Calculated properties

When a neutral N atom on Si's site in H-covered Si(001)-2×1, strained by −1.5% in its plane (2.29 nm² cell) is calculated with r2SCAN+rVV10 (remark: this method missed its lab check; includes a rearrangement of the surface; the dopant has lost some of that site's bonds), the segregation energy from the ninth atomic layer to the second atomic layer (negative if favourable) is -0.77 eV.